Computed values

At the r2SCAN level, CsGdOs₄Si₄ in P4/mmm, #123 (remark: the magnetic order is undecided) shows a largest atomic moment of 7.05 μB, a magnetisation of 0.00 T, a size of the spin polarisation at Fermi level of 0.00 % and a lead of parallel spins over the best other order of -3 meV per magnetic atom. According to r²SCAN+rVV10, Cs₆Ag₃Ta₂AsTe₄S₈ in Fddd, #70 has a formation energy of -1.01 eV/atom.